Simulation summary

lone Al atom on a substrate-free h-BN monolayer having a single vacancy at an B site by r2SCAN+rVV10 (remark: this method missed its lab check) -> binding energy (at its deepest site, against the free atom, positive if bound) 11.13 eV, energy relative to the free atom (at the transition state for passing through) -10.79 eV, energy relative to bulk Al (at its deepest site) -7.39 eV, energy relative to bulk Al (at the transition state for passing through) -7.06 eV, energy relative to an adatom on the pristine sheet (at its deepest site) -10.83 eV, energy relative to an adatom on the pristine sheet (at the transition state for passing through) -10.49 eV
one Ir adatom on unsupported graphene with a divacancy whose 4 edge carbons are replaced in alternation by N and O by rev-vdW-DF2 on r2SCAN+rVV10 geometries (remark: the same calculation in r2SCAN+rVV10 missed its lab check) -> binding energy (at its deepest site, against the free atom, positive if bound) 4.81 eV, energy relative to an adatom on the pristine sheet (at its deepest site) -3.30 eV
one Co atom on free-standing monolayer h-BN with a 21.8° tilt boundary of pentagons and heptagons, with N-N bonds by RPBE on r2SCAN+rVV10 geometries (remark: the same calculation in r2SCAN+rVV10 missed its lab check) -> binding energy (at its deepest site, against the free atom, positive if bound) 1.50 eV, energy relative to an adatom on the pristine sheet (at its deepest site) -1.50 eV
lone Sb atom on free-standing graphene with a V3 trivacancy by rev-vdW-DF2 on r2SCAN+rVV10 geometries (remark: the same calculation in r2SCAN+rVV10 missed its lab check) -> binding energy (at its deepest site, against the free atom, positive if bound) 5.12 eV, energy relative to the free atom (at the transition state for passing through) -3.03 eV, energy relative to an adatom on the pristine sheet (at its deepest site) -4.94 eV, energy relative to an adatom on the pristine sheet (at the transition state for passing through) -2.85 eV
Pb adatom on a free-standing 1H-WSe2 monolayer with a V_Se2 column vacancy (top and bottom Se of the same column missing) by r2SCAN+rVV10 (remark: this method missed its lab check) -> binding energy (at its deepest site, against the free atom, positive if bound) 2.70 eV, energy relative to the free atom (at the transition state for passing through) 0.87 eV, energy relative to bulk Pb (at its deepest site) 0.40 eV, energy relative to bulk Pb (at the transition state for passing through) 3.97 eV, energy relative to an adatom on the pristine sheet (at its deepest site) -1.78 eV, energy relative to an adatom on the pristine sheet (at the transition state for passing through) 1.79 eV
one Rh atom on substrate-free monolayer 1H-MoSe2 with an isolated O_Se point defect in the top Se sublayer by rev-vdW-DF2 on r2SCAN+rVV10 geometries (remark: the same calculation in r2SCAN+rVV10 missed its lab check) -> binding energy (at its deepest site, against the free atom, positive if bound) 3.05 eV, energy relative to the free atom (at the transition state for passing through) -1.23 eV, energy relative to an adatom on the pristine sheet (at its deepest site) -0.05 eV, energy relative to an adatom on the pristine sheet (at the transition state for passing through) 1.78 eV
one Pd atom on free-standing monolayer 1H-MoS2 with a vacancy of one Mo and three of its S neighbours (cut from the upper face) by rev-vdW-DF2 on r2SCAN+rVV10 geometries (remark: the same calculation in r2SCAN+rVV10 missed its lab check) -> binding energy (at its deepest site, against the free atom, positive if bound) 4.63 eV, energy relative to the free atom (at the transition state for passing through) -3.98 eV, energy relative to an adatom on the pristine sheet (at its deepest site) -2.28 eV, energy relative to an adatom on the pristine sheet (at the transition state for passing through) -1.63 eV
one Fe atom on free-standing monolayer h-BN with an isolated B vacancy, rim-substituted by 3 O atoms by HSE06+rVV10 on r2SCAN+rVV10 geometries (remark: the same calculation in r2SCAN+rVV10 missed its lab check) -> binding energy (at its deepest site, against the free atom, positive if bound) 0.32 eV, energy relative to the free atom (at the transition state for passing through) 2.35 eV, energy relative to an adatom on the pristine sheet (at its deepest site) -0.33 eV, energy relative to an adatom on the pristine sheet (at the transition state for passing through) 2.35 eV
cubic copper (Fm-3m), pair of substitutional zirconium (replacing copper) and interstitial hydrogen atoms, 108-site supercell, 4.07 Å apart, sharing 1 host neighbour, H beside 6 Cu by RPBE on rescaled r2SCAN geometries (remark: not checked against measurements) -> binding energy (positive if they attract) 0.032 eV
Al (Fm-3m), Mo-O pair (Mo on Al's site and interstitial O), 108-site supercell, 2.19 Å apart, sharing no host neighbours, O beside 3 Al by r²SCAN (remark: not checked against measurements) -> binding energy (positive if they attract) -0.706 eV
one Ti atom on suspended single-layer 1T-TiS2 with a closest-spaced pair of V_S, one per face by HSE06+rVV10 on r2SCAN+rVV10 geometries (remark: the same calculation in r2SCAN+rVV10 missed its lab check; includes a lasting relaxation of the sheet; the empty opening is metastable) -> binding energy (at its deepest site, against the free atom, positive if bound) 5.03 eV, energy relative to the free atom (at the transition state for passing through) -4.04 eV, energy relative to an adatom on the pristine sheet (at its deepest site) -0.20 eV, energy relative to an adatom on the pristine sheet (at the transition state for passing through) 0.79 eV
one Ru atom on free-standing pristine monolayer 1H-WSe2, at 2% biaxial tension by RPBE on r2SCAN+rVV10 geometries (remark: the same calculation in r2SCAN+rVV10 missed its lab check) -> binding energy (at its deepest site, against the free atom, positive if bound) 1.79 eV, energy relative to the free atom (at the transition state for passing through) -0.76 eV
lone Bi atom on free-standing graphene with a V3 trivacancy by HSE06+rVV10 on r2SCAN+rVV10 geometries (remark: the same calculation in r2SCAN+rVV10 missed its lab check) -> binding energy (at its deepest site, against the free atom, positive if bound) 4.59 eV, energy relative to the free atom (at the transition state for passing through) -1.99 eV, energy relative to an adatom on the pristine sheet (at its deepest site) -4.40 eV, energy relative to an adatom on the pristine sheet (at the transition state for passing through) -1.79 eV
one K atom on defect-free freestanding single-layer 1T-PtS2 by RPBE on r2SCAN+rVV10 geometries (remark: the same calculation in r2SCAN+rVV10 missed its lab check) -> binding energy (at its deepest site, against the free atom, positive if bound) 1.66 eV, energy relative to the free atom (at the transition state for passing through) 4.21 eV
individual Ga atom on a free-standing 1H-MoS2 membrane with a hole of one Mo atom and the six S atoms bonded to it by r2SCAN+rVV10 (remark: this method missed its lab check; the empty opening is metastable) -> binding energy (at its deepest site, against the free atom, positive if bound) 6.25 eV, energy relative to bulk Ga (at its deepest site) -3.22 eV, energy relative to an adatom on the pristine sheet (at its deepest site) -4.84 eV
cubic silver (Fm-3m), Ga_Ag–In_Ag defect pair, 108-site supercell, 3.06 Å apart, on lattice sites 2.90 Å apart, sharing 4 host neighbours by RPBE on rescaled r2SCAN geometries (remark: the same calculation in r2SCAN missed its lab check on indium's pairs in Cu and Ag) -> binding energy (positive if they attract) -0.031 eV
lone Pb atom on a substrate-free h-BN monolayer having a single vacancy at an B site by rev-vdW-DF2 on r2SCAN+rVV10 geometries (remark: the same calculation in r2SCAN+rVV10 missed its lab check) -> binding energy (at its deepest site, against the free atom, positive if bound) 6.54 eV, energy relative to the free atom (at the transition state for passing through) -1.97 eV, energy relative to an adatom on the pristine sheet (at its deepest site) -6.05 eV, energy relative to an adatom on the pristine sheet (at the transition state for passing through) -1.48 eV
one Mo atom on suspended graphene with a C mono-vacancy under 6% tensile biaxial strain by rev-vdW-DF2 on r2SCAN+rVV10 geometries (remark: the same calculation in r2SCAN+rVV10 missed its lab check) -> binding energy (at its deepest site, against the free atom, positive if bound) 8.97 eV, energy relative to the free atom (at the transition state for passing through) -7.15 eV, energy relative to an adatom on the pristine sheet (at its deepest site) -7.53 eV, energy relative to an adatom on the pristine sheet (at the transition state for passing through) -5.70 eV
In single atom + V_S(top) in free-standing 1T-SnS2 monolayer by r2SCAN+rVV10 (remark: this method missed its lab check) -> binding energy (at its deepest site, against the free atom, positive if bound) 2.70 eV, energy relative to the free atom (at the transition state for passing through) -0.52 eV, energy relative to bulk In (at its deepest site) -0.06 eV, energy relative to bulk In (at the transition state for passing through) 2.13 eV, energy relative to an adatom on the pristine sheet (at its deepest site) -0.42 eV, energy relative to an adatom on the pristine sheet (at the transition state for passing through) 1.76 eV
one Bi atom on a free-standing 1H-MoSe2 monolayer with an Se tetravacancy, two adjacent sites vacant in both the top and bottom faces by rev-vdW-DF2 on r2SCAN+rVV10 geometries (remark: the same calculation in r2SCAN+rVV10 missed its lab check) -> binding energy (at its deepest site, against the free atom, positive if bound) 3.28 eV, energy relative to the free atom (at the transition state for passing through) -1.24 eV, energy relative to an adatom on the pristine sheet (at its deepest site) -2.89 eV, energy relative to an adatom on the pristine sheet (at the transition state for passing through) -0.85 eV
one Sc atom on free-standing graphene with a Stone-Wales defect by RPBE on r2SCAN+rVV10 geometries (remark: the same calculation in r2SCAN+rVV10 missed its lab check) -> binding energy (at its deepest site, against the free atom, positive if bound) 2.51 eV, energy relative to the free atom (at the transition state for passing through) 1.97 eV, energy relative to an adatom on the pristine sheet (at its deepest site) -1.65 eV, energy relative to an adatom on the pristine sheet (at the transition state for passing through) 2.83 eV
single Hf atom on freestanding pristine monolayer 1H-NbS2 by RPBE on rev-vdW-DF2 geometries (remark: the same calculation in r2SCAN+rVV10 missed its lab check) -> binding energy (at its deepest site, against the free atom, positive if bound) 6.88 eV, energy relative to the free atom (at the transition state for passing through) -3.84 eV
one W atom on free-standing graphene with a divacancy whose 4 rim atoms are replaced by N and O in turn by RPBE on r2SCAN+rVV10 geometries (remark: the same calculation in r2SCAN+rVV10 missed its lab check; a lower state that displaces an atom of the sheet isn't counted) -> binding energy (at its deepest site, against the free atom, positive if bound) 4.81 eV, energy relative to an adatom on the pristine sheet (at its deepest site) -4.75 eV
one Mg atom on free-standing monolayer 1T-PtSe2 with two Se vacancies, one in each face and as close as they can be by rev-vdW-DF2 on r2SCAN+rVV10 geometries (remark: the same calculation in r2SCAN+rVV10 missed its lab check) -> binding energy (at its deepest site, against the free atom, positive if bound) 2.66 eV, energy relative to the free atom (at the transition state for passing through) -1.61 eV, energy relative to an adatom on the pristine sheet (at its deepest site) -1.95 eV, energy relative to an adatom on the pristine sheet (at the transition state for passing through) -0.90 eV